Relaxed structures from a DFT study of interstitial Pd in Al8SbAs7 (F-43m)

They can include metastable forms and reference structures, such as a clean host or a free molecule. Learned potentials proposed many of the starting structures, and made any amorphous part.

A periodic cell (Al64As56PdSb8, charge +1, atomic moments summing to 0.6 μB), relaxed in r2SCAN:
129
Lattice="-11.485 0 11.485 0 11.485 11.485 -11.485 11.485 0" pbc="T T T"
As -2.874 2.882 0.017
Sb -5.76 5.759 0.02
As -2.902 0.046 2.9
As -5.745 2.891 2.878
As -8.631 5.78 2.89
Al -4.3 4.32 4.307
Al -7.114 7.185 4.298
Al -10.027 10.143 4.305
Al -12.913 12.947 4.317
Pd -10.513 7.734 4.794
Sb -5.744 0.007 5.748
As -8.599 2.862 5.745
As -2.869 2.889 5.74
As -5.727 5.74 5.741
As -14.356 8.618 5.747
As -11.482 11.517 5.741
As -8.433 8.698 5.753
Al -7.164 4.311 7.161
Al -4.305 7.182 7.167
Al -9.973 7.28 7.24
Al -12.904 10.06 7.16
Al -10.059 12.947 7.173
Al -15.727 12.989 7.231
Al -12.981 15.752 7.239
Al -7.196 10.082 7.349
As -8.618 0.018 8.62
As -11.48 2.861 8.634
As -5.742 2.881 8.608
As -8.621 5.735 8.589
As -2.874 5.764 8.616
As -17.219 8.63 8.612
As -11.49 8.618 8.611
As -5.724 8.613 8.634
As -14.347 11.488 8.6
As -2.871 11.48 8.619
As -11.484 14.373 8.612
As -5.754 14.368 8.619
As -14.397 5.78 8.658
As -8.641 11.534 8.651
Al -7.249 7.247 9.988
Al -9.998 9.993 10.003
Al -15.786 10.068 10.044
Al -18.654 12.931 10.048
Al -12.977 12.986 9.982
Al -15.73 15.743 9.985
Al -10.049 15.802 10.041
Al -12.91 18.666 10.048
Al -10.057 4.323 10.057
Al -12.91 7.19 10.068
Al -4.313 10.068 10.066
Al -7.174 12.943 10.077
Sb -11.475 0.015 11.49
As -8.608 2.889 11.472
Sb -5.743 5.745 11.481
As -11.479 5.756 11.485
As -20.081 8.627 11.47
As -14.349 8.632 11.477
As -8.615 8.618 11.49
As -2.879 8.614 11.477
As -17.217 11.502 11.475
Sb -11.491 11.492 11.485
As -5.747 11.496 11.492
As -14.353 14.364 11.481
As -8.618 14.378 11.489
As -11.485 17.22 11.466
Al -12.911 4.326 12.917
Al -10.053 7.184 12.923
Al -18.642 10.061 12.898
Al -7.171 10.056 12.916
Al -15.79 12.929 12.913
Al -4.33 12.941 12.921
Al -12.905 15.792 12.903
Al -10.046 18.662 12.859
Al -13.07 21.567 12.949
Al -15.714 7.246 12.968
Al -12.98 10.004 12.989
Al -21.474 13.01 12.976
Al -9.98 12.973 12.97
Al -18.723 15.745 12.985
Al -7.251 15.75 12.997
Al -15.734 18.733 12.985
As -11.513 20.15 14.193
As -17.208 8.63 14.334
As -20.077 11.505 14.328
As -11.488 14.344 14.339
As -11.489 2.888 14.356
As -14.349 5.748 14.353
As -8.611 5.761 14.358
As -11.479 8.625 14.359
As -5.746 8.618 14.359
As -14.359 11.505 14.363
As -8.61 11.477 14.353
As -17.214 14.368 14.355
As -14.343 17.212 14.353
Al -12.974 7.245 15.733
Al -15.725 9.996 15.736
Al -18.722 13.003 15.734
Al -7.23 12.974 15.724
Al -21.472 15.748 15.732
Al -9.977 15.695 15.718
Al -12.996 18.754 15.715
Al -15.744 21.48 15.741
Al -10.051 10.059 15.797
Al -12.909 12.919 15.799
Al -15.797 15.804 15.804
Al -18.66 18.669 15.8
Sb -11.483 5.749 17.226
As -14.351 8.622 17.234
As -8.612 8.624 17.225
Sb -17.227 11.5 17.223
As -11.482 11.493 17.229
As -20.097 14.372 17.234
As -14.364 14.354 17.229
As -17.224 17.239 17.226
Sb -11.564 17.044 17.272
Al -12.913 10.06 18.659
Al -10.052 12.919 18.656
Al -15.739 12.983 18.743
Al -18.656 15.81 18.657
Al -21.474 18.729 18.718
Al -15.807 18.676 18.656
Al -18.727 21.488 18.726
Al -13.088 15.683 18.85
As -11.489 8.621 20.096
As -20.095 17.231 20.093
Al -12.994 12.979 21.492
Al -15.76 15.739 21.508
Al -18.713 18.729 21.462
Al -21.479 21.481 21.472

A periodic cell (Al64As56PdSb8), relaxed in r2SCAN with forces of up to 0.11 eV/Å left:
129
Lattice="-11.485 0 11.485 0 11.485 11.485 -11.485 11.485 0" pbc="T T T"
Sb -0.004 0.005 0.004
As -2.876 2.877 0.008
Sb -5.748 5.748 0.005
As -8.615 8.618 0.006
As -2.876 0.01 2.877
As -5.74 2.878 2.876
As -0.01 2.878 2.877
As -2.876 5.743 2.876
As -8.606 5.77 2.874
As -11.483 8.618 2.872
As -5.767 8.608 2.874
As -8.617 11.486 2.872
Al -4.317 4.321 4.317
Al -7.181 7.185 4.318
Al -10.06 10.062 4.31
Al -12.921 12.924 4.315
Sb -5.748 0.006 5.748
As -2.877 2.879 5.742
As -5.751 5.753 5.75
Sb -0.004 5.75 5.748
As -14.36 8.617 5.747
As -8.622 8.624 5.744
As -11.489 11.49 5.743
As -8.616 14.362 5.748
As -8.606 2.876 5.766
Sb -11.506 5.776 5.774
As -2.876 8.61 5.765
Sb -5.777 11.509 5.776
Al -7.183 4.324 7.18
Al -4.32 7.187 7.18
Al -12.924 10.059 7.171
Al -10.059 12.928 7.171
Al -15.737 12.987 7.24
Al -12.985 15.741 7.241
Al -9.998 7.262 7.258
Al -7.263 10.003 7.261
As -8.615 0.007 8.617
As -11.483 2.873 8.615
As -5.769 2.877 8.604
As -14.36 5.747 8.615
As -8.624 5.747 8.622
As -2.877 5.772 8.605
As -17.222 8.616 8.613
As -11.501 8.634 8.631
As -5.747 8.625 8.621
As -0.007 8.618 8.617
As -14.363 11.475 8.608
As -8.636 11.504 8.634
As -2.873 11.485 8.616
As -11.474 14.366 8.608
As -5.748 14.361 8.615
Al -15.824 15.825 9.928
Al -7.26 7.263 9.996
Al -10.01 10.01 10.009
Al -13.003 13.006 9.965
Al -10.06 4.313 10.059
Al -12.923 7.174 10.055
Al -15.8 10.057 10.054
Al -4.311 10.062 10.058
Al -18.661 12.918 10.061
Al -7.172 12.926 10.056
Al -10.051 15.806 10.051
Al -12.915 18.665 10.062
As -14.44 14.436 11.35
As -8.616 2.874 11.484
As -11.489 5.745 11.488
Sb -5.777 5.777 11.507
As -14.362 8.608 11.473
As -8.633 8.634 11.5
As -2.873 8.618 11.484
As -17.225 11.487 11.486
Sb -11.512 11.51 11.514
As -5.744 11.49 11.488
As -8.608 14.365 11.473
As -11.483 17.226 11.484
Al -12.921 4.317 12.92
Al -10.056 7.174 12.923
Al -18.662 10.065 12.915
Al -7.171 10.059 12.923
Al -15.793 12.921 12.921
Al -4.314 12.923 12.92
Al -12.918 15.793 12.917
Al -10.061 18.665 12.913
Al -15.737 7.243 12.983
Al -13 9.963 13.002
Al -21.482 12.987 12.983
Al -9.963 13.003 13.002
Al -18.727 15.729 12.99
Al -7.24 15.739 12.984
Al -15.727 18.729 12.989
Al -12.983 21.484 12.983
Pd -13.252 13.246 13.238
As -8.617 5.749 14.361
As -11.473 8.607 14.363
As -5.748 8.616 14.361
As -14.425 11.35 14.435
As -8.607 11.473 14.364
As -17.221 14.355 14.356
As -11.354 14.427 14.44
As -14.355 17.222 14.354
Al -12.985 7.243 15.737
Al -18.728 12.992 15.726
Al -7.239 12.987 15.735
Al -21.481 15.741 15.739
Al -12.989 18.729 15.725
Al -15.739 21.482 15.738
Al -15.821 9.938 15.818
Al -10.054 10.057 15.801
Al -12.92 12.92 15.795
Al -15.791 15.794 15.79
Al -9.933 15.823 15.82
Al -18.659 18.661 15.8
As -8.614 8.616 17.223
As -11.485 11.486 17.227
As -14.356 14.355 17.22
As -17.224 17.227 17.224
Al -12.916 10.063 18.662
Al -10.06 12.917 18.661
Al -15.727 12.991 18.726
Al -12.988 15.728 18.725
Al -18.657 15.802 18.656
Al -21.475 18.729 18.725
Al -15.798 18.661 18.657
Al -18.724 21.478 18.725
As -20.096 17.226 20.096
Al -12.983 12.986 21.48
Al -15.739 15.74 21.479
Al -18.723 18.728 21.475
Al -21.478 21.48 21.478

A periodic cell (Al32As28PdSb4), relaxed in r2SCAN with forces of up to 0.20 eV/Å left:
65
Lattice="0 11.485 0 -11.485 0 0 0 0 11.485" pbc="T T T"
Al -4.287 1.446 1.419
Al -1.432 4.311 1.404
Al -10.058 7.192 1.408
Al -7.166 10.079 1.405
Al -9.964 1.526 1.478
Al -7.231 4.26 1.473
Al -4.234 7.252 1.472
Al -1.516 10.015 1.498
Pd -1.723 1.602 1.639
As -8.603 0.009 2.849
As -5.728 2.889 2.844
As -2.864 5.747 2.845
As -8.604 5.771 2.844
As -11.473 8.634 2.848
As -5.769 8.604 2.844
As -11.384 2.958 2.889
As -2.973 11.36 2.962
Al -7.23 1.516 4.218
Al -1.494 7.255 4.217
Al -1.443 1.44 4.259
Al -9.94 4.33 4.291
Al -4.308 4.327 4.286
Al -7.182 7.181 4.295
Al -4.351 9.911 4.327
Al -10.049 10.069 4.29
As -11.482 0.02 5.706
Sb -5.767 0.028 5.749
As -8.601 2.887 5.732
As -2.864 2.889 5.703
As -5.742 5.757 5.719
Sb -0.012 5.777 5.738
As -8.614 8.63 5.719
As -2.867 8.607 5.748
Al -10.057 1.447 7.143
Al -1.429 10.082 7.148
Al -4.235 1.516 7.209
Al -7.177 4.331 7.15
Al -1.495 4.257 7.212
Al -4.318 7.184 7.157
Al -9.995 7.261 7.223
Al -7.25 10.007 7.228
As -8.622 0.027 8.598
As -2.87 0.014 8.59
As -11.466 2.894 8.581
As -5.759 2.885 8.572
As -8.613 5.762 8.591
As -2.867 5.775 8.578
As -5.74 8.632 8.592
As -0.011 8.637 8.595
Al -4.33 4.342 9.903
Al -7.167 1.447 10.033
Al -1.501 1.535 9.956
Al -10.05 4.333 10.028
Al -1.431 7.189 10.039
Al -7.249 7.268 9.972
Al -9.988 10.001 9.958
Al -4.311 10.07 10.029
As -2.923 2.984 11.344
As -8.6 2.896 11.445
Sb -11.471 0.021 11.456
As -5.727 0.024 11.461
As -11.48 5.758 11.462
Sb -5.763 5.786 11.473
As -8.622 8.644 11.47
As -2.868 8.635 11.453

A periodic cell (Al64As56PdSb8, charge +1, atomic moments summing to 0.6 μB), relaxed in r2SCAN with forces of up to 0.22 eV/Å left:
129
Lattice="-11.485 0 11.485 0 11.485 11.485 -11.485 11.485 0" pbc="T T T"
As -2.869 0.016 2.864
As -5.735 2.875 2.866
As -0.019 2.868 2.863
As -8.61 5.749 2.866
As -2.872 5.738 2.868
As -11.471 8.617 2.864
As -5.746 8.613 2.868
As -8.617 11.466 2.864
Al -4.311 4.316 4.306
Al -7.172 7.176 4.306
Al -10.053 10.052 4.313
Al -12.918 12.918 4.314
Sb -5.739 0.011 5.74
As -8.603 2.881 5.75
As -2.872 2.876 5.736
Sb -11.474 5.746 5.741
As -5.741 5.745 5.738
As -14.349 8.62 5.742
As -8.61 8.613 5.736
As -11.486 11.483 5.74
Sb -5.737 11.48 5.745
As -8.621 14.346 5.741
As -2.876 8.607 5.753
Al -7.167 4.324 7.175
Al -9.983 7.242 7.239
Al -4.319 7.171 7.175
Al -7.241 9.989 7.238
Al -12.912 10.059 7.173
Al -10.059 12.912 7.171
Al -15.726 12.987 7.24
Al -12.979 15.726 7.238
As -8.61 0.01 8.608
As -11.473 2.872 8.609
As -5.746 2.885 8.629
As -8.604 5.742 8.625
As -2.874 5.751 8.626
As -11.491 8.614 8.608
As -5.738 8.611 8.623
As -14.355 11.479 8.609
As -8.615 11.492 8.609
As -11.478 14.353 8.611
Al -10.06 4.319 10.047
Al -12.922 7.181 10.045
Al -7.264 7.27 10.004
Al -15.792 10.049 10.045
Al -10 10 9.978
Al -4.314 10.078 10.034
Al -7.176 12.928 10.039
Al -12.971 12.969 9.981
Al -15.688 15.697 10.007
Al -10.044 15.796 10.039
Al -12.892 18.662 10.038
Al -18.653 12.909 10.05
As -2.822 8.667 11.44
Sb -11.471 0.012 11.47
As -8.626 2.86 11.465
Sb -17.223 5.745 11.477
As -11.495 5.744 11.474
As -14.357 8.613 11.475
As -8.631 8.631 11.494
As -17.227 11.474 11.475
Sb -11.483 11.485 11.485
As -5.742 11.499 11.468
As -14.337 14.334 11.502
As -8.608 14.363 11.469
As -11.472 17.229 11.47
Sb -17.205 17.252 11.492
Al -12.924 4.316 12.909
Al -10.082 7.189 12.895
Al -18.656 10.046 12.911
Al -7.191 10.087 12.887
Al -15.785 12.885 12.902
Al -4.313 12.926 12.909
Al -12.885 15.783 12.893
Al -10.046 18.66 12.91
Al -15.635 18.814 12.939
Al -15.732 7.238 12.976
Al -12.981 9.989 12.972
Al -21.478 12.976 12.987
Al -9.984 12.987 12.966
Al -18.757 15.686 12.977
Al -7.233 15.738 12.973
Al -12.95 21.506 12.986
As -5.754 8.664 14.34
As -14.306 17.22 14.342
Pd -17.134 17.316 14.322
As -8.658 5.755 14.353
As -11.487 8.614 14.356
As -14.354 11.48 14.358
As -8.613 11.492 14.352
As -17.219 14.304 14.358
As -11.477 14.357 14.353
Al -12.986 7.238 15.73
Al -15.733 9.983 15.733
Al -18.745 12.95 15.744
Al -7.233 12.99 15.728
Al -21.498 15.705 15.739
Al -9.981 15.738 15.729
Al -12.959 18.742 15.742
Al -15.71 21.494 15.739
Al -10.061 10.068 15.778
Al -12.901 12.907 15.78
Al -15.745 15.733 15.814
Al -18.72 18.713 15.817
Sb -11.487 5.749 17.227
As -8.635 8.648 17.237
As -11.48 11.487 17.224
As -14.322 14.334 17.237
As -17.223 17.231 17.208
Al -12.915 10.055 18.648
Al -18.672 15.782 18.643
Al -15.78 18.673 18.647
Al -10.046 12.923 18.651
Al -15.732 12.976 18.723
Al -12.965 15.745 18.726
Al -21.476 18.724 18.723
Al -18.709 21.488 18.726
As -11.482 8.623 20.09
As -14.346 11.485 20.09
As -17.231 14.364 20.083
As -20.09 17.223 20.083
As -14.357 17.237 20.087
As -17.217 20.095 20.086
Al -12.978 12.99 21.471
Al -15.733 15.739 21.465
Al -18.715 18.721 21.466
Al -21.464 21.477 21.472
As -14.36 14.361 22.967
As -20.093 20.093 22.967

A periodic cell (Al64As56PdSb8, charge +1, atomic moments summing to 0.7 μB), relaxed in r2SCAN:
129
Lattice="-11.485 0 11.485 0 11.485 11.485 -11.485 11.485 0" pbc="T T T"
As -2.868 0.018 2.86
As -5.735 2.879 2.866
As -0.014 2.869 2.865
As -2.874 5.739 2.868
As -8.607 5.751 2.865
As -11.468 8.617 2.86
As -5.746 8.611 2.867
As -8.617 11.47 2.864
Al -4.31 4.315 4.308
Al -7.17 7.174 4.308
Al -10.05 10.049 4.312
Al -12.922 12.922 4.312
Sb -5.743 0.015 5.742
As -2.872 2.879 5.738
Sb -11.47 5.74 5.741
As -5.741 5.744 5.742
Sb -0.009 5.748 5.744
As -14.347 8.625 5.742
As -8.607 8.612 5.737
As -11.485 11.487 5.731
Sb -5.734 11.473 5.744
As -8.627 14.344 5.738
As -8.608 2.875 5.752
As -2.868 8.614 5.751
Al -7.166 4.316 7.173
Al -9.98 7.245 7.243
Al -4.31 7.171 7.17
Al -7.239 9.987 7.241
Al -12.909 10.064 7.173
Al -10.062 12.91 7.174
Al -15.726 12.99 7.242
Al -12.981 15.734 7.238
As -8.61 0.012 8.612
As -11.472 2.874 8.611
As -5.743 2.887 8.63
As -8.597 5.74 8.628
As -2.876 5.75 8.622
As -11.493 8.615 8.609
As -5.732 8.606 8.621
As -14.357 11.48 8.61
As -8.611 11.495 8.608
As -11.478 14.361 8.609
Al -10.06 4.319 10.05
Al -12.925 7.177 10.044
Al -7.264 7.277 10.012
Al -15.793 10.045 10.043
Al -10.001 10.004 9.976
Al -4.315 10.077 10.036
Al -18.65 12.91 10.049
Al -7.174 12.93 10.039
Al -12.964 12.967 9.978
Al -15.692 15.706 10.009
Al -10.042 15.797 10.039
Al -12.893 18.654 10.034
As -2.819 8.665 11.433
Sb -11.472 0.011 11.47
As -14.355 2.877 11.479
As -8.626 2.857 11.463
Sb -17.224 5.745 11.481
As -11.497 5.743 11.475
As -20.093 8.614 11.479
As -14.356 8.613 11.474
As -8.64 8.636 11.5
As -17.227 11.472 11.474
Sb -11.481 11.486 11.49
As -5.74 11.503 11.471
As -14.335 14.331 11.498
As -8.609 14.363 11.469
Sb -17.216 17.232 11.492
As -11.468 17.23 11.471
Al -12.924 4.314 12.913
Al -10.083 7.184 12.903
Al -18.656 10.045 12.912
Al -7.188 10.086 12.892
Al -15.783 12.883 12.901
Al -4.311 12.931 12.909
Al -12.883 15.781 12.891
Al -10.04 18.659 12.908
Al -15.636 18.817 12.942
Al -15.732 7.238 12.974
Al -12.981 9.988 12.972
Al -21.479 12.976 12.984
Al -9.983 12.988 12.968
Al -18.764 15.687 12.977
Al -7.234 15.737 12.972
Al -12.953 21.503 12.983
As -5.75 8.665 14.344
As -14.306 17.218 14.342
Pd -17.143 17.31 14.327
As -8.658 5.751 14.356
As -11.488 8.618 14.358
As -14.351 11.481 14.358
As -8.613 11.493 14.354
As -17.216 14.307 14.354
As -11.477 14.357 14.354
Al -12.986 7.235 15.73
Al -15.731 9.98 15.729
Al -18.741 12.952 15.742
Al -7.233 12.992 15.727
Al -21.503 15.717 15.743
Al -9.975 15.734 15.726
Al -12.958 18.746 15.74
Al -15.711 21.501 15.741
Al -10.062 10.069 15.781
Al -12.901 12.907 15.781
Al -15.742 15.732 15.815
Al -18.724 18.716 15.814
As -8.637 8.649 17.241
As -11.481 11.488 17.225
As -14.322 14.333 17.239
As -17.225 17.232 17.202
Al -18.674 15.782 18.635
Al -15.783 18.672 18.643
Al -12.913 10.056 18.653
Al -10.049 12.919 18.655
Al -15.736 12.976 18.721
Al -12.965 15.742 18.728
Al -21.48 18.718 18.72
Al -18.711 21.49 18.727
As -11.482 8.619 20.09
As -14.35 11.486 20.089
As -17.232 14.368 20.08
As -20.088 17.223 20.081
As -14.362 17.234 20.086
As -17.221 20.093 20.086
Al -12.977 12.986 21.47
Al -15.736 15.739 21.468
Al -18.716 18.718 21.468
Al -21.467 21.477 21.469

A periodic cell (Al32As28PdSb4, charge +1, atomic moments summing to 0.6 μB), relaxed in r2SCAN with forces of up to 0.26 eV/Å left:
65
Lattice="0 11.485 0 -11.485 0 0 0 0 11.485" pbc="T T T"
As -2.851 2.84 0.027
As -8.567 8.558 0.016
Al -4.379 1.434 1.428
Al -10.083 7.179 1.427
Al -7.185 10.062 1.431
Al -10.049 1.511 1.525
Al -7.258 4.252 1.466
Al -1.454 4.363 1.452
Al -4.277 7.253 1.476
Al -1.502 10.02 1.477
Pd -1.051 1.234 1.731
As -8.591 5.787 2.847
As -5.774 2.889 2.861
As -2.922 5.766 2.868
As -5.763 8.622 2.866
As -0.011 8.633 2.854
As -8.657 11.483 2.852
As -2.994 11.469 2.897
As -0.026 3.081 3.018
Al -7.24 1.477 4.225
Al -1.494 7.234 4.219
Al -1.451 1.452 4.337
Al -9.831 4.309 4.319
Al -4.343 4.323 4.306
Al -7.169 7.188 4.312
Al -4.268 9.908 4.304
Al -10.079 10.058 4.308
As -0.017 0.008 5.739
As -2.914 2.884 5.736
As -5.756 5.75 5.749
Sb -0.006 5.74 5.725
As -8.626 8.619 5.72
Sb -5.742 11.478 5.717
As -8.572 2.841 5.779
As -2.848 8.578 5.768
Al -10.077 1.43 7.17
Al -4.279 1.498 7.227
Al -1.506 4.249 7.216
Al -7.154 4.309 7.197
Al -9.973 7.232 7.224
Al -4.316 7.16 7.183
Al -7.224 9.983 7.205
Al -1.438 10.065 7.17
As -8.589 0.012 8.57
As -5.747 2.867 8.634
As -0.008 2.885 8.593
As -8.626 5.726 8.608
As -2.86 5.75 8.612
As -5.746 8.607 8.601
As -0.008 8.611 8.606
As -2.91 11.473 8.588
Al -1.502 1.48 9.936
Al -9.824 9.884 9.908
Al -4.216 4.233 9.983
Al -10.08 4.314 10.049
Al -7.206 7.192 9.976
Al -4.34 10.055 10.042
Al -7.2 1.436 10.058
Al -1.443 7.186 10.062
Sb -11.452 11.348 11.267
As -5.776 0 11.471
As -8.67 2.86 11.483
Sb -5.718 5.712 11.467
As -0.018 5.753 11.478
As -2.897 8.634 11.468

A periodic cell (Al32As28PdSb4, charge +1, atomic moments summing to 0.6 μB), relaxed in r2SCAN with forces of up to 0.29 eV/Å left:
65
Lattice="0 11.485 0 -11.485 0 0 0 0 11.485" pbc="T T T"
As -8.618 2.843 0.005
As -2.875 2.865 0.007
As -11.47 5.707 0.015
Sb -5.769 5.741 0.013
As -8.635 8.595 0.005
As -5.734 11.472 0.005
Sb -0.036 11.455 0.011
Al -1.437 4.293 1.438
Al -10.065 7.162 1.442
Al -7.214 10.044 1.432
Al -10.006 1.466 1.492
Al -4.313 1.452 1.454
Al -7.256 4.232 1.505
Al -4.207 7.215 1.494
Al -1.514 9.967 1.521
Pd -4.104 9.811 1.689
As -2.817 0.136 2.944
As -11.475 2.876 2.872
As -5.761 2.867 2.88
As -8.636 5.725 2.881
As -2.869 5.718 2.882
As -5.899 8.543 2.924
As -0.015 8.592 2.879
As -8.637 11.47 2.88
Al -7.25 1.481 4.25
Al -9.988 4.231 4.273
Al -4.322 4.294 4.309
Al -1.492 7.213 4.264
Al -10.07 10.033 4.31
Al -4.201 9.984 4.259
Al -1.34 1.49 4.394
Al -7.25 7.076 4.404
As -2.886 2.863 5.75
As -8.642 8.598 5.75
Sb -5.766 11.455 5.734
As -8.614 2.85 5.766
As -5.739 5.705 5.769
Sb -0.01 5.72 5.759
As -2.868 8.592 5.759
As -11.469 11.463 5.772
Al -10.048 1.417 7.2
Al -4.242 1.469 7.239
Al -7.177 4.284 7.194
Al -9.99 7.207 7.248
Al -4.322 7.165 7.181
Al -7.259 9.97 7.244
Al -1.436 10.036 7.182
Al -1.494 4.226 7.254
As -5.751 2.85 8.629
As -0.003 2.849 8.628
As -8.62 5.708 8.626
As -2.881 5.732 8.614
As -11.477 8.604 8.604
As -5.763 8.594 8.605
As -8.616 11.476 8.63
As -2.875 11.464 8.61
Al -1.504 1.476 9.998
Al -4.238 4.243 10.006
Al -1.345 7.095 9.999
Al -7.253 7.229 9.991
Al -9.999 9.983 10.005
Al -4.322 10.023 10.02
Al -7.186 1.419 10.06
Al -10.051 4.276 10.065
As -2.837 8.535 11.348

A periodic cell (Al32As28PdSb4), relaxed in r2SCAN with forces of up to 0.12 eV/Å left:
65
Lattice="0 11.485 0 -11.485 0 0 0 0 11.485" pbc="T T T"
Sb -5.745 5.742 0
As -2.873 8.615 -0.001
Sb -0.011 11.478 0.011
Al -4.385 1.485 1.358
Al -1.437 4.311 1.439
Al -9.999 7.096 1.355
Al -7.178 10.05 1.439
Al -9.993 1.494 1.488
Al -7.244 4.24 1.488
Al -4.248 7.239 1.497
Al -1.502 9.982 1.513
As -2.934 0.121 2.792
As -11.36 8.549 2.786
As -5.749 2.88 2.87
As -0.004 2.871 2.864
As -8.603 5.736 2.868
As -2.87 5.745 2.871
As -5.742 8.617 2.87
As -8.617 11.483 2.865
Pd -1.601 9.869 4.146
Al -7.236 1.484 4.242
Al -10.002 4.251 4.24
Al -1.501 7.26 4.241
Al -4.226 9.985 4.242
Al -1.454 1.444 4.292
Al -4.306 4.31 4.304
Al -7.177 7.182 4.305
Al -10.047 10.033 4.291
As -11.479 0.01 5.741
As -8.625 2.862 5.73
As -2.88 2.871 5.739
As -5.771 5.717 5.73
Sb -0.008 5.756 5.73
As -8.618 8.608 5.739
Sb -5.727 11.48 5.732
As -2.954 8.535 5.866
Al -10.046 1.44 7.18
Al -4.257 1.497 7.239
Al -7.196 4.292 7.167
Al -1.499 4.25 7.225
Al -4.393 7.093 7.236
Al -9.993 7.23 7.237
Al -7.236 9.988 7.224
Al -1.454 10.034 7.179
As -5.761 2.871 8.611
As -0.011 2.859 8.601
As -8.617 5.728 8.61
As -2.872 5.734 8.626
As -5.752 8.614 8.624
As -0.005 8.61 8.61
As -8.626 11.475 8.601
As -2.879 11.481 8.609
Al -7.197 1.424 10.034
Al -1.501 1.482 9.99
Al -4.257 4.241 9.988
Al -10.062 4.289 10.032
Al -7.244 7.23 9.986
Al -10.004 9.987 9.993
Al -1.438 7.181 10.053
Al -4.307 10.049 10.053
As -8.619 2.868 11.468
As -2.869 2.881 11.479
As -0.012 5.715 11.456
As -8.605 8.615 11.478
As -5.77 11.475 11.459

A periodic cell (Al32As28PdSb4, charge +2, net moment 2 μB), relaxed in HSE06:
65
Lattice="0 11.485 0 -11.485 0 0 0 0 11.485" pbc="T T T"
As -2.859 2.847 0.006
As -11.484 5.739 0.005
As -8.635 8.623 0.006
As -5.742 11.483 0.005
Al -4.301 1.422 1.422
Al -7.296 4.187 1.449
Al -1.424 4.282 1.401
Al -10.06 7.18 1.422
Al -4.139 7.343 1.4
Al -7.199 10.058 1.401
Al -10.006 1.475 1.494
Al -1.463 10.019 1.498
Pd -5.634 5.839 2.784
As -2.868 0.006 2.868
As -5.731 2.875 2.876
As -0.008 2.867 2.872
As -2.877 5.714 2.887
As -8.608 5.75 2.876
As -11.475 8.614 2.869
As -5.767 8.603 2.887
As -8.614 11.474 2.872
Al -1.418 1.415 4.311
Al -7.264 1.496 4.252
Al -9.987 4.218 4.252
Al -1.5 7.283 4.258
Al -4.2 9.982 4.257
Al -10.066 10.063 4.311
Al -4.274 4.238 4.401
Al -7.243 7.206 4.399
Sb -0.006 5.731 5.719
As -11.483 11.483 5.744
Sb -5.751 11.476 5.719
As -2.838 2.83 5.772
As -8.623 2.859 5.766
As -5.745 5.737 5.759
As -8.65 8.642 5.771
As -2.866 8.617 5.775
Al -10.063 1.419 7.184
Al -4.249 1.474 7.245
Al -1.479 4.245 7.246
Al -7.19 4.292 7.183
Al -10.007 7.232 7.245
Al -4.304 7.177 7.184
Al -7.237 10.002 7.245
Al -1.419 10.062 7.181
As -8.611 0.008 8.613
As -11.474 2.87 8.613
As -5.753 2.87 8.622
As -8.611 5.729 8.623
As -2.865 5.748 8.611
As -5.734 8.616 8.611
As -0.002 8.616 8.608
As -2.865 11.48 8.608
Al -1.484 1.486 9.979
Al -4.192 4.214 9.982
Al -1.402 7.16 10.03
Al -7.268 7.29 9.982
Al -9.996 9.998 9.979
Al -4.321 10.08 10.03
Al -7.175 1.416 10.052
Al -10.066 4.306 10.052
As -2.805 8.677 11.414
Sb -11.478 0.004 11.466
As -8.647 2.835 11.455
Sb -5.753 5.728 11.451

A periodic cell (Al32As28PdSb4, charge +1, net moment 1 μB), relaxed in HSE06 with forces of up to 0.14 eV/Å left:
65
Lattice="0 11.485 0 -11.485 0 0 0 0 11.485" pbc="T T T"
As -2.871 2.878 0.005
Sb -5.756 5.754 0.013
Al -4.327 1.46 1.432
Al -1.414 4.306 1.417
Al -10.043 7.181 1.378
Al -7.153 10.053 1.412
Al -9.98 1.493 1.478
Al -7.252 4.271 1.51
Al -4.225 7.243 1.498
Al -1.59 10.095 1.463
As -0.002 8.697 2.704
As -8.58 0.008 2.841
As -2.909 0.053 2.907
As -5.738 2.899 2.871
As 0.001 2.86 2.85
As -2.835 5.722 2.883
As -8.63 5.784 2.889
As -5.724 8.621 2.854
Al -7.216 1.496 4.238
Al -9.968 4.207 4.228
Al -1.495 7.316 4.196
Al -1.42 1.449 4.319
Al -4.302 4.311 4.318
Al -7.119 7.179 4.303
Al -4.255 9.99 4.259
Al -10.029 10.127 4.29
Pd -10.529 7.67 4.78
As -11.477 0.016 5.736
Sb -5.736 0.009 5.745
As -8.59 2.86 5.743
As -2.879 2.867 5.743
As -5.723 5.739 5.739
As -2.864 8.618 5.748
As -8.449 8.691 5.749
Sb -0.065 5.536 5.807
Al -10.06 1.45 7.163
Al -4.252 1.49 7.247
Al -7.158 4.306 7.158
Al -4.317 7.186 7.163
Al -9.94 7.313 7.24
Al -1.419 10.062 7.163
Al -7.205 10.096 7.332
Al -1.623 4.19 7.367
As -11.483 2.867 8.623
As -5.747 2.878 8.616
As -8.624 5.721 8.58
As -5.731 8.622 8.615
As -0.005 8.617 8.608
As -2.863 11.479 8.607
As -8.648 0.053 8.653
As -2.915 5.786 8.659
Al -1.502 1.491 9.996
Al -4.272 4.25 10.016
Al -10.059 4.311 10.048
Al -7.238 7.245 9.968
Al -10.001 9.99 9.998
Al -7.173 1.459 10.072
Al -1.42 7.185 10.062
Al -4.308 10.068 10.051
As -5.734 0.015 11.479
Sb -0.003 0.008 11.48
As -8.613 2.897 11.483
As -11.48 5.74 11.468
As -8.594 8.622 11.466
As -2.874 8.621 11.474
